YNiNpO₆ in No. 163 by r2SCAN+U → V/N 13 Å³ per atom
Cs₂LiEuI₆ in No. 225 by r2SCAN+rVV10 → Cs 5p PDOS per atom integrated over occupied states 6.0, centroid of the occupied Cs 5p PDOS (E_F = 0) -7.49 eV, Eu 5d PDOS per atom integrated over occupied states 1.8, Eu 4f PDOS per atom integrated over occupied states 6.5, centroid of the occupied Eu 4f PDOS (E_F = 0) -0.87 eV, I 5p PDOS per atom integrated over occupied states 5.5
MgPd3Zn3 in R-3m by DFT (r2SCAN) → free-carrier plasma frequency 5.41 eV, Fermi-surface rms average of v_F 6.83 ×10⁵ m/s, ρλ 12.9 ×10⁻¹⁶ Ω m², lowest Drude plasma frequency 5.31 eV, maximum Drude plasma frequency 5.62 eV, resistivity × MFP along the best axis 12.1 ×10⁻¹⁶ Ω m²
Ta₂MnNi₉ in No. 123 by DFT (r2SCAN) → bulk modulus 219 GPa
CuCrSnS₄ in No. 74 by DFT (r2SCAN) → ΔE_f -0.7 eV atom⁻¹
Zr₉W₄Ni in No. 194 by DFT (r2SCAN) → 4d-projected local density of states at the Fermi level per eV per zirconium atom 0.75, 5d-projected local density of states at the Fermi level per eV per tungsten atom 0.66, 3d-projected local density of states at the Fermi level per eV per nickel atom 0.38
C₁₈H₁₄OS₂ in No. 2 by r2SCAN+rVV10 → V/N 10 Å³ per atom
Ag₃Mg₄F₁₂ in No. 204 by DFT (r2SCAN) → colour parameter L* 30, a* 0.00, b* -8, CIELAB chroma 8
C₁₆H₁₆N₆O₈ in No. 5 by r2SCAN+rVV10 → C44 9.5 GPa, C55 5.7 GPa, C66 1.5 GPa, C15 2.9 GPa, C25 3.2 GPa, C35 -1.7 GPa
Sc₈IrAl₂ in No. 71 by DFT (r2SCAN) → ΔE_f -0.4 eV atom⁻¹
MgMnPt₂ in No. 123 by DFT (r2SCAN) → Mn-site μ_spin magnitude (incl. SOC) 4.08 Bohr magnetons
Tm₅Co₄Ge₁₀ in No. 127 by DFT (r2SCAN) → V/N 17 Å³ per atom
AlPO₄ in No. 180 by DFT (r2SCAN) → principal EFG component V_zz at the O site 10.9 ×10²¹ V/m², η of the EFG at O 0.05, magnitude of e²qQ/h at the O site 6.73 MHz, highest O NQR frequency 2.02 MHz
SrGdCuTe₃ in No. 63 by r2SCAN+rVV10 shifted to the HSE06 gap → refractive index n_a at 589 nm 3.33, refractive index n_b at 589 nm 3.27, index of refraction along c at a wavelength of 589 nm 3.46
Ba₂PaPuO₆ in No. 14 by DFT (r2SCAN) → ΔE_f -3.5 eV atom⁻¹
Nb₁₄IrPd in No. 65 by DFT (r2SCAN) → free-carrier plasma frequency 4.97 eV, Fermi-surface rms average of v_F 4.28 ×10⁵ m/s, ρλ 9.44 ×10⁻¹⁶ Ω m², lowest Drude plasma frequency 4.38 eV, maximum Drude plasma frequency 5.54 eV, resistivity × MFP along the best axis 7.71 ×10⁻¹⁶ Ω m²
Ir2AuGa2 in P4/mbm by DFT (r2SCAN) → wavelength of the reflectance dip 670 nm, reflectivity at the bottom of the spectral dip 55 %
Y₃RhSe₂ in No. 71 by DFT (r2SCAN) → worst-axis ρ_0λ 39.7 ×10⁻¹⁶ Ω m²
ScRh₂P₂ in No. 139 by DFT (r2SCAN) → NN P–P separation 2.13 Å, Rh–P nearest-neighbor distance 2.36 Å, Sc–P nearest-neighbor distance 2.96 Å
SrCoF4 in I4/mcm by r2SCAN+U shifted to the HSE06 gap → photon energy hν at the 1 per micron onset of direct absorption 5.85 eV, calculated blueshift of the absorption onset from the bandgap 0.87 eV, photon energy hν at the 10 per micron onset of direct absorption 6.56 eV, 589 nm absorption coefficient due to k-conserving transitions 0.00 per μm, ideal solar cell efficiency for a 0.5 μm thick absorber with direct absorption only 0.0 %
K₂BaUTe₄ in No. 10 by r2SCAN+rVV10 shifted to the HSE06 gap → n(0) 2.32, electronic contribution to the dielectric constant 5.39, optical constant n at 589 nm 2.58, birefringence Δn at long wavelengths 0.189, birefringence at 589 nm 0.330, photon energy hν at the 1 per micron onset of direct absorption 2.33 eV
YMg₃Rh₈ in No. 160 by DFT (r2SCAN) → worst-axis ρ_0λ 11.1 ×10⁻¹⁶ Ω m²
VBSe₃ in No. 148 by hybrid DFT (HSE06) → calculated energy gap 0.0 eV
AlCl3 in C2/m by r2SCAN+rVV10 → C44 5.5 GPa, C55 5.6 GPa, C66 28.8 GPa, C15 1.2 GPa, C25 -1.6 GPa, C35 -0.3 GPa
CoPO₄ in No. 14 by r2SCAN+U shifted to the HSE06 gap → refractive index at 589 nm at 8° to the c axis 1.84, refractive index n_b at 589 nm 1.88, RI at 589 nm (almost normal to the bc plane) 1.98
Al₂SiTe in No. 122 by r2SCAN + spin-orbit coupling → valence-band Δ_SO 0.35 eV, spin-splitting energy ΔE (VB) 0.00 meV, magnitude of the conduction-band spin splitting 0.00 meV
LaFeAl₉ in No. 194 by DFT (r2SCAN) → absorption cross section per unit volume of a small sphere in water from 400 to 700 nm 11 μm²/μm³, absorption cross section per unit volume of a small sphere in water from 700 to 1350 nm 3.1 μm²/μm³
L12 Ni₃Cu by DFT (r2SCAN) → C11 271 GPa, C12 174 GPa, C44 131 GPa
V5Mo4Re in P4/mmm by DFT (r2SCAN) → average volume of vanadium atoms by Bader partitioning 10.4 Å^3, average volume of molybdenum atoms by Bader partitioning 17.6 Å^3, average volume of rhenium atoms by Bader partitioning 19.4 Å^3
MgIn₂IrO₆ in No. 146 by DFT (r2SCAN) → convex hull distance ΔE_hull 98 meV atom⁻¹, cohesive energy E_c 4.77 eV atom⁻¹, mass per unit volume 7.76 g/cm³, heat of formation with spin-orbit effects included -1.720 eV atom⁻¹
ScTiPt₂Cu₂Al₂ in No. 115 by DFT (r2SCAN) → interband contribution to ε_2 at 0.5 eV 23, interband contribution to ε_2 at 0.75 eV 8.2, interband contribution to ε_2 at 1 eV 13, interband contribution to ε_2 at 1.25 eV 39, interband contribution to ε_2 at 1.5 eV 32, interband contribution to ε_2 at 2 eV 16
MnNi6Sn in P-6m2 by DFT (r2SCAN) → worst-axis ρ_0λ 12.7 ×10⁻¹⁶ Ω m², charge-current spin polarization P_j 49 %